Calculated properties

SnPbSeS (space group #12) by DFT (PBEsol) -> shear modulus (Hill average) 31.98 GPa, Young's modulus (Hill average) 80.81 GPa, highest zone-centre vibration of the computed cell 199.7 cm⁻¹, Poisson's ratio (Hill average) 0.264, longitudinal speed of sound in a polycrystal 3.773 km/s, transverse speed of sound in a polycrystal 2.138 km/s
CsCl2 (space group #139), uniaxial strain ∥ [100]: -1% by hybrid DFT (HSE06) -> calculated smallest direct gap 3.364 eV
SnIrTe4 (space group #12), uniaxial strain ∥ [001]: +4.5% by PET-OMAD-S (machine-learned potential) -> volume 27.0 Å³ per atom
CsLiGeF6 (space group P312), -1.5% biaxial strain in the (0001) plane by DFT (PBEsol) (remark: without LO-TO splitting) -> highest zone-center phonon 589 cm⁻¹